DFT results

Formula  Space group  Theory  Self-consistent anisotropy constant K in PBE [MJ/m³]  Self-consistent anisotropy energy per magnetic atom in PBE [meV]
Sr2MnTeO6  Fm-3m  PBE with spin-orbit coupling, self-consistent  -0.22  -0.177